amorphous SiO2 with 4.1 OH per nm², reaction O-H* + Ru(EtCp)(dmpd) → O-Ru(EtCp)* + Hdmpd (Ru(EtCp)(dmpd) = (2,4-dimethylpentadienyl)(ethylcyclopentadienyl)ruthenium) at a full inhibitor layer of (dimethylamino)trimethylsilane (bound by SiMe3(NMe2) + H* → SiC3H9* + C2H7N; 2.8 per nm²), 1.45 nm² cell, gas at 10 Pa by transition-state theory on ωB97M-V//r2SCAN+rVV10 (remark: not checked against measurements; from a constrained structure, not a true saddle; one patch of a glass that a learned potential made; the slab has a lower form; with estimated vibrations) -> Arrhenius activation energy of the reaction from the adsorbed state at 250 °C 2.67 eV, lg(k/s⁻¹) for the reaction starting from the adsorbed state, 250 °C -12.4, log kb (base 10, backward reaction, s⁻¹) at 250 °C 7.3, log10 of the reaction probability per surface collision at 250 °C -25.2
α-In2Se3 monolayer, relaxed from an initially polar configuration at a biaxial strain of +1%, lower cations in fourfold and upper cations in sixfold coordination by r2SCAN+rVV10 (remark: not checked against measurements) -> E_VBM − E_vac(top) at 0.30 of the way from Γ to M -6.762 eV, CBM at Γ vs. vacuum (top surface) -5.598 eV
tetragonal P42/nmc Hf0.5Zr0.5O2 with Sc substituting 12.5% of the cation sites and charge-compensating vacancies on 3.12% of the O sites, 0% biaxial strain relative to the polar phase's (001) plane, lowest-energy orientation for this phase, one Hf14Zr14Sc4O62 SQS cell by r2SCAN+rVV10 -> cell volume normalized per cation site 33.24 Å^3, in-plane film stress, averaged over the two in-plane directions (tensile > 0) 1.6 GPa
Gd- and F-doped o-ZrO2 (Pca2₁), Gd on 6.25% of cation sites and F on 3.12% of anion sites, 0 GPa, one Zr30Gd2O62F2 quasirandom supercell, spatially uniform +P to −P switching, cross-plane oxygen motion through Pbcm by PBEsol (remark: not checked against measurements) -> ferroelectric switching barrier 139.0 meV per formula unit, relative energy of the reversed state (initial state = 0, dopants not redistributed) 5.1 meV per formula unit, spontaneous polarisation along c, taken as half the switched charge 65.5 μC/cm²